First-principles data

Within PBE, CsIrS2 (space group P-3m1) is found to have an average volume per atom of 23.1 A^3/atom.

Within HSE06 with spin-orbit coupling, Pb2ThS4 (space group I-42d) is found to have an Eg,dir − Eg (HSE06+SOC) of 0.39 eV and a decrease in the HSE06 bandgap on including SOC of 0.63 eV.

Within r2SCAN, Mg₂TaN₃ (space group C2/c, No. 15) is found to have an average volume per atom of 10.3 A^3/atom.

Within r2SCAN+rVV10, ZnGaSbTe (space group R3m, No. 160) is found to have an average volume per atom of 28.8 A^3/atom.